transition-state theory on r2SCAN+rVV10 gives the reaction [C4H10O2Si]H* + HfCl4 → [C4H10O2Si]HfCl3* + HCl at a full inhibitor layer of butyltrihydroxysilane (bound by Si(nBu)(OH)3 + H* → SiC4H11O2* + H2O; 2.8 per nm²) on amorphous SiO2 with 4.1 OH per 100 Å² of surface (A = 1.45 nm², P = 10 Pa) (remark: not checked against measurements; one patch of a glass that a learned potential made; the slab has a lower form; with estimated vibrations) a log₁₀ of the net reaction rate per surface site (s⁻¹) at 150 °C, side reactions ignored of 3.1, a log₁₀ of the net reaction rate per surface site (s⁻¹) at 250 °C, side reactions ignored of 4.1 and a log₁₀ of the net reaction rate per surface site (s⁻¹) at 350 °C, side reactions ignored of 4.1.